Ag2SiSeTe2 (space group Cmc21)
functional: DFT (LDA)
remark: doubtful: the gap is so narrow that the bands may be inverted
electron effective mass m*: 0.08 m0

Ir7NiGe4 (space group C2/m)
functional: DFT-r2SCAN
average distance from Ge to its 9 nearest neighbors: 2.612 Å

Pd₂Au₅Ag₂ (001) surface (space group #12), 8.1 Å thin film
functional: DFT-r2SCAN
remark: doubtful
density of states N(E) averaged over approximately E_F ± 0.2 eV: 0.243 states/eV per atom

MgSc₂SnO₆ (101̄0) surface (space group #164), 5.8 Å thin film
functional: DFT (LDA)
calculated minimum direct band gap: 1.583 eV

Ti₂V₂W₃ (space group #166), neutral vanadium-on-W antisite defect (8-fold site), periodic cell with 28 atoms
functional: DFT-PBEsol
density of states N(E) averaged over approximately E_F ± 0.4 eV: 1.359 states/eV per atom

SrIr2In2 (space group P4/nmm), (100) surface, 4.5 Å film
functional: r2SCAN+rVV10
remark: doubtful: it includes the strain energy of another functional's geometry
specific surface energy: 0.96 J m⁻²

HfS (hafnium monosulfide) (space group #109), (100)-oriented surface, 11.8 Å thin film
functional: DFT-HSE06
calculated minimum direct band gap: 0.328 eV

HfPtPdCu (space group #119), neutral Pd_Pt, periodic cell with 32 atoms
functional: DFT-r2SCAN
density of states N(E) averaged over approximately E_F ± 0.4 eV: 0.343 states/eV per atom

Mg₂Ag₃In (space group #65)
functional: HSEsol
density of states N(E) averaged over approximately E_F ± 0.4 eV: 0.213 states/eV per atom

La2CoPdC (space group P4/mmm)
functional: PET-OMat-S (machine-learned potential)
cell volume per atom: 20.5 Å3/atom

Ga₅AlN₂P₄ (space group #8), neutral P_Ga (site 5 of 5), pure-element reservoirs, 36-atom supercell
functional: PET-MAD-S 1.6 (machine-learned potential)
formation energy: 1.88 eV

Ga₆NP₂As₃ (space group #5)
functional: DFT-HSE06
calculated largest energy gap near the Fermi level: 1.190 eV
calculated HOMO-LUMO gap: 1.190 eV

MgHfZrAg (space group #99)
functional: MACE-MPA-0 (machine-learned potential)
modulus of rigidity (Hill average): 39.52 GPa
Hill-averaged Young's modulus: 100.6 GPa
elastic stiffness c11: 142.7 GPa
elastic stiffness c12: 32.82 GPa
elastic stiffness c13: 59.62 GPa
elastic stiffness c33: 84.80 GPa

CoPt₆Ni₅ (010) surface (space group #65), 11.4 Å thin film
functional: DFT-PBEsol
workfunction: 5.40 eV

SrPdAgGe2 (space group I-4m2), Zn substituting for Pd, 1 in 5
functional: r2SCAN+rVV10
density of states N(E) averaged over approximately E_F ± 0.4 eV: 0.383 states/eV per atom

PbClBr (110) surface (space group #62), 7.8 Å thin film
functional: DFT-r2SCAN
ionization potential: 7.01 eV